Compound & Space group & Theory & Remark & Energy relative to the composition-weighted average of Lu$_{2}$Ti$_{2}$O$_{7}$ and Lu$_{2}$Zr$_{2}$O$_{7}$ in their Fd$\bar{3}$m forms [meV per atom] \\
\hline
Lu$_{4}$Zr$_{3}$TiO$_{14}$ & R$\bar{3}$m, #166 & DFT (r2SCAN) & doubtful: the cell and its end members may not have kept one structure & 2.780 \\
Lu$_{4}$ZrTi$_{3}$O$_{14}$ & R$\bar{3}$m, #166 & OFR2 & doubtful: it includes the strain energy of another functional's geometry & 0.731 \\